Computed values

| crystal | case | method | remark | result |
|---|---|---|---|---|
| hydroxylated h-La2O3(0001) with 10.0 OH nm⁻² | C atom (in C7H11NZr; bonded to H, 2 C and Zr; one of 5 alike) of the adsorbed product of the step O-H* + O-Zr(C5H5)(NMe2)2* → (O)2Zr(C5H5)(NMe2)* + HNMe2 (earlier: ZrCp(NMe2)3 binds at O-H and loses NMe2 as HNMe2), surface coverage 0.83 nm⁻² | r2SCAN+rVV10 | one of several forms of this termination; the surface is metastable, as it has a lower form; the product may have lower forms | r(C-H) 1.08 Å; d(C–C) 1.41 Å; r(C-Zr) 2.65 Å; height along the surface normal, measured from the adsorbate-free slab's topmost heavy atom 3.5 Å |
| Ge(111), with one H on each top Ge atom | C atom (in C3H9Si; bonded to 3 H and Si; one of 3 alike) of the adsorbed product of the step Ge-H* + SiMe3(NMe2) → Ge-SiMe3* + HNMe2, coverage 0.80 per nm² | r2SCAN+rVV10 | the product may have lower forms | r(C-H) 1.09 Å; r(C-Si) 1.87 Å; height along the surface normal, measured from the adsorbate-free slab's topmost heavy atom 3.2 Å |
| α-cristobalite SiO2(101) with 4.9 single silanols per nm² | C atom (in C4H10GaO3; bonded to 2 H, C and Ga) of the adsorbed product of the step O-GaEt2* + O3 → O-GaEt(OOOEt)* (earlier: GaEt3 binds at O-H and loses Et as C2H6), coverage 0.61 per nm² | r2SCAN+rVV10 | the product may have lower forms | r(C-H) 1.09 Å; d(C–C) 1.53 Å; r(C-Ga) 1.94 Å; height along the surface normal, measured from the adsorbate-free slab's topmost heavy atom 2.3 Å |
| clean Pd(111) surface | C atom (bonded to H, 2 C and Ru; C-C 1.44 to 1.48 Å, C-Ru 2.14 Å; one of 2 alike) of intact adsorbed Ru(EtCp)2, surface coverage 0.95 nm⁻² | r2SCAN+rVV10 | partly dissociated, with a bond stretched by over 18% | r(C-H) 1.09 Å; height along the surface normal, measured from the adsorbate-free slab's topmost heavy atom 3.1 Å |
| clean (110)-oriented GaAs surface | C atom (bonded to H, 2 C and Hf; one of 5 alike) of intact adsorbed HfCp(NMe2)3, surface coverage 0.74 nm⁻² | r2SCAN+rVV10 | - | r(C-H) 1.08 Å; d(C–C) 1.42 Å; r(C-Hf) 2.50 Å; height along the surface normal, measured from the adsorbate-free slab's topmost heavy atom 3.2 Å |
| clean Mo(110) surface | C atom (bonded to H and 2 C, and to 3 Mo of the surface) of intact adsorbed MgCp2, surface coverage 0.89 nm⁻² | r2SCAN+rVV10 | partly dissociated, with a bond stretched by over 18% | r(C-H) 1.16 Å; lower end of the C–C bond-length range 1.47 Å; length of the longest carbon–carbon bond 1.48 Å; minimum adsorbate–substrate bond length d(C–Mo) 2.35 Å; longest C–Mo(surf) bond length 2.60 Å; height along the surface normal, measured from the adsorbate-free slab's topmost heavy atom 1.9 Å |
| clean Rh(111) surface | C atom (bonded to 2 H and 2 C; one of 2 alike) of intact adsorbed Ru(EtCp)2, surface coverage 1.01 nm⁻² | r2SCAN+rVV10 | partly dissociated, with a bond stretched by over 18% | r(C-H) 1.10 Å; height along the surface normal, measured from the adsorbate-free slab's topmost heavy atom 2.9 Å |
| 0.25 ML O(fcc)/Ir(111)-(2×2) | C atom (bonded to H, 2 C and Ir; C-C 1.45 to 1.53 Å, C-Ir 2.17 Å) of intact adsorbed (1,3-cyclohexadiene)(methylcyclopentadienyl)iridium, surface coverage 0.98 nm⁻² | r2SCAN+rVV10 | partly dissociated, with a bond stretched by over 18%; a bond of the surface opens | r(C-H) 1.08 Å; height along the surface normal, measured from the adsorbate-free slab's topmost heavy atom 2.4 Å |
| 0.5 ML O(3-fold hollow)/W(110)-(2×1) | C atom (in CH2O; bonded to H and O, and to W of the surface) of reacted HCOOH (split into CH2O (on W) and O (on W)), surface coverage 0.88 nm⁻² | r2SCAN+rVV10 | other products may be lower | r(C-H) 1.09 Å; r(C-O) 1.32 Å; d(C–W_surf) 2.10 Å; height along the surface normal, measured from the adsorbate-free slab's topmost heavy atom 0.9 Å |